* initially bare Si(100), with buckled dimers (p(2×2)), after adsorbing 6.8 H per nm², removal of one surface atom as SiH2(g), 1.18 nm² cell: HSE06//r2SCAN+rVV10 (remark: not checked against measurements; an upper bound) removal energy (at the easiest site found, with any ligands taken from the surface) 6.62 eV